DFT results

* Ge(OMe)4 adsorbed on α-cristobalite SiO2(101) with 4.9 single silanols per nm², coverage 0.61 per nm², intact: RPBE-D3//r²SCAN+rVV10 (remark: the same calculation in r2SCAN+rVV10 missed its lab check) adsorption energy, defined as E(adsorbate/surface) − E(surface) − E(free adsorbate) -0.94 eV
* hydroxylated wurtzite ZnO(0001), with 5.6 bridging OH per nm², after replacing 3.7 OH per nm² by Cl, reaction OH(surface) + 1/2 Cl2(g) → Cl(surface) + 1/2 O2(g) + 1/2 H2(g), 1.08 nm² cell: HSE06//r²SCAN+rVV10 (remark: not checked against measurements; the polar slab has an unscreened field) mean reaction energy between zero coverage and this coverage 0.56 eV
* gas-phase dissociation AlMe(OAc)⁻ → AlMe + OAc⁻: ωB97M-V//ωB97X-D3(BJ) (remark: not checked against measurements) energy of dissociation at 0 K 1.85 eV
* amorphous mixed oxide of indium, gallium and zinc in the atomic proportions 2:1:2, Ga atom (bonded to 5 O at 1.82 to 2.25 Å), defect-free quenched configuration #2: r2SCAN (remark: such values missed their lab check; a learned potential made the glass) nuclear quadrupole coupling constant C_Q of ⁷¹Ga -16.4 MHz, quadrupole asymmetry parameter η 0.39